| Crystal | Symmetry | Case | Method | Result |
|---|---|---|---|---|
| Rb$_2$NaInCl$_4$ | P2/m, no. 10 | in the Rb$_2$NaInBr$_4$ lattice | r2SCAN meta-GGA | average nearest-neighbor distance ⟨d$_{NN}$⟩ 3.220 Å; mean distance between the chlorine site and the 6 closest atoms 3.321 Å |
| Co$_3$MgC | Pm-3m, no. 221 | in the Co$_3$ZnC lattice | LDA (VWN) | calculated bandgap 0.0 eV |